| formula | space group | system | method | remark | result |
|---|---|---|---|---|---|
| CdZn7O8 | Amm2 | Ni substituting for Zn (site 1 of 4), 1 in 14 | DFT-PBEsol | - | cell spin magnetic moment 2.031 Bohr magnetons; largest local spin magnetic moment μ_spin 1.504 Bohr magnetons |
| CaWO4 | I41/a | Fe substituting for W, 12.5% Fe | BLYP | - | cell spin magnetic moment 2 Bohr magnetons; largest local spin magnetic moment μ_spin 1.291 Bohr magnetons |
| tetragonal NiIrSr2O6 | I4/m, #87 | La incorporated on the Sr sublattice, 1-in-8 replacement | DFT (r2SCAN) | doubtful | cell spin magnetic moment 19 Bohr magnetons |
| rhombohedral Ge2MnSe4 | R-3m, #166 | Ta incorporated on the Mn sublattice, 1-in-4 replacement | hybrid DFT (HSE06) | - | cell spin magnetic moment 12.47 Bohr magnetons; largest local spin magnetic moment μ_spin 4.336 Bohr magnetons |
| trigonal Al9CoMoNb | P312, #149 | neutral Nb-on-Al antisite (site 1 of 4), 36-atom supercell | DFT (r2SCAN) | doubtful | cell spin magnetic moment 6.321 Bohr magnetons |
| tetragonal Fe5B2Si | I4/mcm, #140 | Al incorporated on the B sublattice, 1-in-8 replacement | DFT (r2SCAN) | doubtful | cell spin magnetic moment 45.25 Bohr magnetons |
| n = 3 Ruddlesden–Popper Ti3Sr4O10 | - | Br incorporated on the O sublattice (site 1 of 4), x_Br = 10% | AM05 | - | cell spin magnetic moment 1 Bohr magnetons; largest local spin magnetic moment μ_spin 0.804 Bohr magnetons |
| Cs2NiCl5 | I4mm | neutral Cl vacancy (site 2 of 2), 32-atom cell | N12 | - | cell spin magnetic moment 4.999 Bohr magnetons; largest local spin magnetic moment μ_spin 1.385 Bohr magnetons |
| Sn3Si4Ge7 | R3 | neutral Si vacancy (site 1 of 2), 28-atom cell | DFT-PBEsol | doubtful | cell spin magnetic moment 0.200 Bohr magnetons; largest local spin magnetic moment μ_spin 0.020 Bohr magnetons |
| monoclinic AlGa3N3P | Pm, #6 | Si incorporated on the N sublattice (site 1 of 3), 1-in-12 replacement | r2SCAN+D3(BJ) | - | cell spin magnetic moment 1 Bohr magnetons; largest local spin magnetic moment μ_spin 0.212 Bohr magnetons |
| Ca4Al6O13 | I-43m | Hg substituting for Al, 1 in 12 | LAK | - | cell spin magnetic moment 1 Bohr magnetons; largest local spin magnetic moment μ_spin 0.155 Bohr magnetons |
| InVO4 | Pnc2 | neutral V vacancy, 24-atom cell | PBEsol+U | - | cell spin magnetic moment 5 Bohr magnetons; largest local spin magnetic moment μ_spin 0.713 Bohr magnetons |
| trigonal Ga3Sr3Si2SbO14 | P321, #150 | Pb incorporated on the Ga sublattice, 1-in-6 replacement | AM05 | - | cell spin magnetic moment 1 Bohr magnetons; largest local spin magnetic moment μ_spin 0.237 Bohr magnetons |
| monoclinic Ni7Pd2Fe | P2/m, #10 | Co incorporated on the Pd sublattice, 1-in-6 replacement | hybrid DFT (HSE06) | doubtful: the cells may be in different spin or electronic states, so their differences needn't come from the stated change | cell spin magnetic moment 31.7 Bohr magnetons |
| monoclinic Al6Ni2Pt3Co | C2/m, #12 | - | DFT-PBEsol | - | cell spin magnetic moment 1.76 Bohr magnetons; largest local spin magnetic moment μ_spin 0.767 Bohr magnetons |
| argutite (germanium dioxide) | - | Mo incorporated on the Ge sublattice, 1-in-8 replacement | DFT (r2SCAN) | - | cell spin magnetic moment 2 Bohr magnetons |
| tetragonal strontium hafnate | - | Co incorporated on the Hf sublattice, 1-in-6 replacement | TASK | doubtful: the moment doesn't fit the electron count, so bands are partly filled on this k-mesh | cell spin magnetic moment 4.875 Bohr magnetons; largest local spin magnetic moment μ_spin 3.390 Bohr magnetons |
| zinc-blende ZnS | F-43m, #216 | Si incorporated on the S sublattice, 1-in-16 replacement | DFT-PBEsol | - | cell spin magnetic moment 2 Bohr magnetons; largest local spin magnetic moment μ_spin 0.470 Bohr magnetons |
| M-gadolinium tantalate | - | Pb incorporated on the Ta sublattice, 1-in-4 replacement | MS1 | doubtful | cell spin magnetic moment 13 Bohr magnetons; largest local spin magnetic moment μ_spin 6.816 Bohr magnetons |
| rhombohedral lithium niobate | R3c, #161 | Ta incorporated on the Li sublattice, 1-in-14 replacement | DFT-PBEsol | doubtful: the moment doesn't fit the electron count, so bands are partly filled on this k-mesh | cell spin magnetic moment 1.485 Bohr magnetons; largest local spin magnetic moment μ_spin 0.083 Bohr magnetons |
| half-Heusler TiPtGe | F-43m | Sc substituting for Ge, 1 in 8 | r2SCAN+D3(BJ) | - | cell spin magnetic moment 1 Bohr magnetons; largest local spin magnetic moment μ_spin 0.425 Bohr magnetons |
| wurtzite-stannite Cu2CdGeS4 | Pmn21 | Bi substituting for Cd, 1 in 4 | DFT-PBEsol | doubtful: the moment doesn't fit the electron count, so bands are partly filled on this k-mesh | cell spin magnetic moment 0.773 Bohr magnetons; largest local spin magnetic moment μ_spin 0.135 Bohr magnetons |
| InGaSeTe | R3m | neutral Ga vacancy (next to 1 In and 3 Se), 32-atom cell | r2SCAN+D3(BJ) | doubtful | cell spin magnetic moment 1.02 Bohr magnetons; largest local spin magnetic moment μ_spin 0.080 Bohr magnetons |
| AgAlTe2 | I-42d | Fe substituting for Al, 1 in 8 | WC | - | cell spin magnetic moment 5 Bohr magnetons; largest local spin magnetic moment μ_spin 3.561 Bohr magnetons |
| orthorhombic TiAl4GeO10 | Amm2, #38 | F incorporated on the O sublattice (next to 2 Al and 1 Ti), 1-in-30 replacement | r2SCAN+D3(BJ) | - | cell spin magnetic moment 1 Bohr magnetons; largest local spin magnetic moment μ_spin 0.654 Bohr magnetons |
| ZnReF6 | R-3 | O substituting for F, 16.7% O | BLYP | - | cell spin magnetic moment 2 Bohr magnetons; largest local spin magnetic moment μ_spin 1.464 Bohr magnetons |
| trigonal CrMnCsF6 | P312, #149 | neutral Li in an interstitial position, 27-atom supercell | DFT (r2SCAN) | - | cell spin magnetic moment 25 Bohr magnetons; largest local spin magnetic moment μ_spin 4.606 Bohr magnetons |
| orthorhombic PtFr2Te2 | Immm, #71 | neutral Pt-site vacancy, 35-atom supercell | DFT (LDA) | doubtful: the moment doesn't fit the electron count, so bands are partly filled on this k-mesh | cell spin magnetic moment 0.804 Bohr magnetons; largest local spin magnetic moment μ_spin 0.081 Bohr magnetons |
| LiLa2FeO6 | R-3 | Rh substituting for Fe, 1 in 4 | DFT-PBEsol | not the ground state | cell spin magnetic moment 11 Bohr magnetons; largest local spin magnetic moment μ_spin 2.199 Bohr magnetons |
| orthorhombic strontium zirconate | Pnma, #62 | Ta incorporated on the Zr sublattice, 1-in-8 replacement | DFT (r2SCAN) | doubtful | cell spin magnetic moment 0.260 Bohr magnetons; largest local spin magnetic moment μ_spin 0.052 Bohr magnetons |
| orthorhombic In6NP5 | Pmm2, #25 | Fe incorporated on the In sublattice (site 4 of 4), 1-in-12 replacement | r2SCAN+rVV10 | doubtful: the moment doesn't fit the electron count, so bands are partly filled on this k-mesh | cell spin magnetic moment 4.861 Bohr magnetons; largest local spin magnetic moment μ_spin 3.521 Bohr magnetons |
| MoCrPt14 | P4/mmm | neutral Pt vacancy (site 3 of 5), 32-atom cell | r2SCAN+rVV10 | doubtful | cell spin magnetic moment 4.919 Bohr magnetons |